crystal; space group; system; method; remark; result; experimental value
CaMn2Bi2; P-3m1, No. 164; neutral Mn-on-Bi antisite defect (MnBi), 30 atoms/cell; hybrid DFT (HSE06); doubtful: the moment doesn't fit the electron count, so bands are partly filled on this k-mesh; "calculated HOMO-LUMO gap 0.000 eV; cell spin magnetic moment 5 μB; max. atomic spin moment ms 4.451 μB"; -
InMoO4F; C2/m; -; rMS-RPBEl; -; "calculated largest energy gap near the Fermi level 4.273 eV; calculated HOMO-LUMO gap 4.273 eV"; -
Co2PdPt; P-1, No. 2; -; DFT-PBEsol; -; net spin moment 1.11 μB/atom; -
chalcopyrite ZnSnP2; I-42d; Pb substituting for Sn, 1 in 10; DFT (LDA); -; "calculated largest energy gap near the Fermi level 0.529 eV; calculated HOMO-LUMO gap 0.529 eV"; undoped ZnSnP2 (chalcopyrite, I-42d): band gap 1.66 eV (at Γ)
SrZn2(10-10) surface; P63/mmc, No. 194; 10.0 Å thick layer; DFT-PBEsol; -; WF 2.48 eV; -
Cs2BrClF2; I4mm, No. 107; -; DFT (r2SCAN); -; "a-axis lattice constant 4.269 Å; lattice parameter c 19.78 Å"; -
ScNbC2; P63/mmc; -; PBEsol+DMFT; -; "largest long-lived d-shell local moment in the paramagnetic state 0.040 μB; maximum instantaneous local moment of a d shell 1.637 μB; quasiparticle mass enhancement 1.022"; -
BaAg2GeSe2S2; Fmm2, No. 42; -; DFT (r2SCAN); doubtful: the cell and its end members may not have kept one structure; mixing energy relative to BaAg2GeS4 and BaAg2GeSe4 in the I-42m structure 7.086 meV per atom; -